{"compound": "PdPtCu intermetallic", "space_group": "C2/m, no. 12", "system": "(100) surface", "method": "r2SCAN", "work function [eV]": 5.26}
{"compound": "barium silver aluminum silicide Ba₂AgAlSi₂", "space_group": "P4̄m2, no. 115", "system": "(001) surface", "method": "r2SCAN+rVV10", "work function [eV]": 2.00}
{"compound": "scandium cobalt carbide Sc₃CoC₄", "space_group": "Immm, no. 71", "system": "(001) surface, without spin polarization", "method": "r2SCAN", "work function [eV]": 1.96}
{"compound": "YNiBC", "space_group": "P4/nmm", "system": "(001) surface, no spin", "method": "r2SCAN", "work function [eV]": 2.91}
{"compound": "actinium platinum sulfide AcPt₃S₄", "space_group": "Pm3̄n, no. 223", "system": "(211) surface", "method": "r2SCAN+rVV10", "work function [eV]": 4.44}
{"compound": "barium lead nitride Ba₃PbN", "space_group": "Pm3̄m, no. 221", "system": "(110) surface", "method": "r2SCAN+rVV10", "work function [eV]": 2.01}
{"compound": "CaPtBe intermetallic", "space_group": "I4₁md, no. 109", "system": "(110) surface", "method": "r2SCAN+rVV10", "work function [eV]": 3.43}
{"compound": "iridium boride IrB₂", "space_group": "P6₃/mmc, no. 194", "system": "(101̄0) surface", "method": "r2SCAN+rVV10", "work function [eV]": 5.27}
{"compound": "NbAsSe2", "space_group": "R-3m", "system": "(0001) surface", "method": "r2SCAN", "work function [eV]": 5.58}
{"compound": "ThNi intermetallic", "space_group": "Cmcm, no. 63", "system": "(111) surface, without spin polarization", "method": "PBE", "work function [eV]": 3.12}
{"compound": "Na₂Au intermetallic", "space_group": "I4/mcm, no. 140", "system": "(100) surface", "method": "PBE", "work function [eV]": 2.51}
{"compound": "BaPr₄Ni₅ intermetallic", "space_group": "Cmcm, no. 63", "system": "(010) surface, without spin polarization", "method": "r2SCAN", "work function [eV]": 2.03}
{"compound": "CaYSi2", "space_group": "Pmn21", "system": "(110) surface", "method": "r2SCAN", "work function [eV]": 3.42}
{"compound": "BaAcTl₂ intermetallic", "space_group": "Fm3̄m, no. 225", "system": "(110) surface", "method": "r2SCAN+rVV10", "work function [eV]": 2.99}
{"compound": "Ni₃As₂S₂(0001) surface", "space_group": "P3̄m1, no. 164", "system": "without spin polarization", "method": "r2SCAN", "work function [eV]": 5.85}
{"compound": "LuPt", "space_group": "Pm-3m", "system": "(211) surface", "method": "r2SCAN+rVV10", "work function [eV]": 3.44}
{"compound": "ScNi intermetallic", "space_group": "Pm3̄m, no. 221", "system": "(110) surface, without spin polarization", "method": "r2SCAN", "work function [eV]": 3.59}
{"compound": "barium gold antimonide BaAuSb", "space_group": "P6₃/mmc, no. 194", "system": "(0001) surface", "method": "PBE", "work function [eV]": 1.42}
{"compound": "LuOs2Si2", "space_group": "I4/mmm", "system": "(001) surface", "method": "r2SCAN+rVV10", "work function [eV]": 2.84}
{"compound": "Pt₂Al intermetallic", "space_group": "Fm3̄m, no. 225", "system": "(210) surface", "method": "PBE", "work function [eV]": 4.84}
{"compound": "ScAu", "space_group": "Pm-3m", "system": "(111) surface", "method": "r2SCAN", "work function [eV]": 3.24}
{"compound": "zirconium palladium hydride Zr₂PdH₂", "space_group": "I4/mmm, no. 139", "system": "(112) surface", "method": "PBE", "work function [eV]": 3.31}
{"compound": "barium platinum oxide Ba₃PtO", "space_group": "Cmcm, no. 63", "system": "(110) surface", "method": "r2SCAN+rVV10", "work function [eV]": 2.60}
{"compound": "Ba2Pd2In", "space_group": "Immm", "system": "(121) surface", "method": "r2SCAN", "work function [eV]": 2.65}